At the DFT-r2SCAN level, ordered MgS$_{0.5}$Se$_{0.25}$Te$_{0.25}$ [I$\bar{4}$2m] shows a theoretical energy gap of 2.8 eV.
At the DFT-HSE06 level, Ga$_2$Rh$_3$Nb [P4/mmm] (at the lattice parameters of VRh$_3$Ga$_2$) shows a theoretical energy gap of 0.0 eV.